Calculated properties

- Ag2Au3Cd3 (C2/m, No. 12): r2SCAN average nearest-neighbor distance around Cd (CN = 12) 2.970 angstrom
- Au5AgPtCd (Immm, No. 71): r2SCAN average nearest-neighbor distance around Cd (CN = 12) 2.907 angstrom